DFT results

Task: estimate the HSE06 result for monoclinic InV3O9 (C2/c, No. 15).
Answer: minimum vertical separation between the two lowest conduction bands near the CBM (HSE06, up to 5 eV) 0.12 eV

Q: What does HSE06 give for sulvanite Cu3NbS4?
A: The computed lowest direct bandgap is 3.11 eV and the computed SOC-corrected band gap is 2.60 eV.

Q: What does r²SCAN give for orthorhombic CoPd2Te2 (Ibam, No. 72)?
A: The bulk modulus B0 is 99 GPa.

Q: What does r²SCAN give for the (001) surface plane of tetragonal ThPb (I41/amd, No. 141) (remark: on (001), next to Th)?
A: The energy barrier for NH3 dissociation from the molecularly adsorbed state (r²SCAN) is 1.01 eV, the dissociative adsorption barrier of gas-phase NH3 (r2SCAN) is 0.06 eV, the E_ads(dissociated NH3, adjacent fragments, r2SCAN) is -1.58 eV and the DFT-r2SCAN transition-state energy for bond cleavage in NH3 is 0.056 eV.

Q: What does r2SCAN+rVV10 give for the (103) surface of Ag2HgGeSe4 (I-42m)?
A: The specific surface energy is 0.42 J m-2.

Task: estimate the LDA result for cubic Zr3Ta3N (Fd-3m, No. 227).
Answer: volumetric mass density 11.60 g/cm^3, formation energy ΔEcp relative to the most competing phases 64 meV/atom and total density of states (TDOS) at EF 1.04 per eV per atom

Task: estimate the RPBE result for the (010) surface plane of orthorhombic Mn5Co6Al (Cmmm, No. 65) (remark: on the MnCo side of (010), next to Co and Mn).
Answer: activation barrier Ea for dissociating gaseous N2 on the surface, calculated with the RPBE functional 0.49 eV, DFT-RPBE N2 dissociation barrier relative to the adsorbed molecule 0.79 eV, N2 dissociation TS energy (RPBE) 0.49 eV and E_ads(dissociated N2, adjacent fragments, RPBE) -1.89 eV

Q: What does r²SCAN give for monoclinic Rb(O2)3 (C2/c, No. 15)?
A: The maximum local magnetic moment is 0.54 Bohr magnetons, the magnetic polarization J is 0.00 T and the magnetic energy difference ΔE = E_other − EFM (lowest-energy other order) is -5 meV per magnetic atom.

Task: estimate the r²SCAN result for monoclinic Dy2Nb3Si4 (P21/c, No. 14).
Answer: modulus of elasticity in shear 102 GPa and Young's modulus (Y) 249 GPa

Q: What does r²SCAN give for Pd7SnSb2 (I4/mmm)?
A: The net spin moment is 0.00 Bohr magnetons per atom.

Task: estimate the r²SCAN result for tetragonal V7Ga (I4/mmm, No. 139) (remark: 31% if the elements aren't told apart).
Answer: fractional area of the dominant set of symmetry-equivalent faces on the Wulff polyhedron 19 %

Task: estimate the HSE06 result for vacancy-ordered double perovskite Cs2HfI6.
Answer: computed band gap 3.03 eV

Task: estimate the HSE06 result for triclinic Ga3Mo(NO2)4(NO3)16 (P1, No. 1).
Answer: computed band gap 1.81 eV

Task: estimate the band alignment in G0W0 (on r2SCAN's bands) result for the (010) surface plane of brownmillerite Ca2Al2O5.
Answer: quasiparticle ionisation energy (IE) from G_0W_0 8.05 eV and E_vac − E_CBM (G_0W_0) 1.63 eV

Task: estimate the band alignment in G0W0 (on r2SCAN's bands) result for the (210) surface plane of orthorhombic MgB4 (Pnma, No. 62) (remark: about 1.6 eV less on a face of like energy).
Answer: quasiparticle ionisation energy (IE) from G_0W_0 4.30 eV and E_vac − E_CBM (G0W0, most stable face) 3.51 eV

Task: estimate the r2SCAN, against HSE06's band edges result for a Cu(i) center in monoclinic SnNbO4 (Cm, No. 8).
Answer: deepest defect level measured from the nearest band edge 0.91 eV